SiOCH, modeled as methylated amorphous SiO2 with 2.8 Si-CH3 and 1.4 OH per nm², reaction OH* + OctPO3H2 → C8H18O3P* + H2O (OctPO3H2 = octylphosphonic acid), 10 Pa gas pressure, 2.90 nm² cell by transition-state theory on rev-vdW-DF2//r2SCAN+rVV10 (remark: this method missed its lab check on sticking probabilities; one patch of a glass that a learned potential made; the slab may have a lower form) → log10 of the site-normalised net rate (s⁻¹) at 150 °C, parallel reactions not considered 0.8, log10 of the site-normalised net rate (s⁻¹) at 250 °C, parallel reactions not considered -0.3, log10 of the site-normalised net rate (s⁻¹) at 350 °C, parallel reactions not considered -1.1, log10 of the site-normalised net rate (s⁻¹) at 450 °C, parallel reactions not considered -1.7
a-Si3N4 with 4.3 NH2/nm² and 4.3 NH/nm², reaction [C2F3O2]* + Ru(EtCp)2 → EtCp* + [C2F3O2]Ru(EtCp) (Ru(EtCp)2 = bis(ethylcyclopentadienyl)ruthenium) at a full inhibitor layer of CF3COOH (bound by CF3COOH + NH2* → C2O2F3* + NH3; 3.4 per nm²), less one molecule per cell,, 10 Pa gas pressure, 1.16 nm² cell by transition-state theory on optB88-vdW//r2SCAN+rVV10 (remark: not checked against measurements; from a constrained structure, not a true saddle; its edge-sharing tetrahedra may be unusually reactive; one patch of a glass that a learned potential made; the final products' energy is unknown; the slab has a lower form; with estimated vibrations) → log10 of the site-normalised net rate (s⁻¹) at 150 °C, parallel reactions not considered -46.3, log10 of the site-normalised net rate (s⁻¹) at 250 °C, parallel reactions not considered -37.7, log10 of the site-normalised net rate (s⁻¹) at 350 °C, parallel reactions not considered -31.9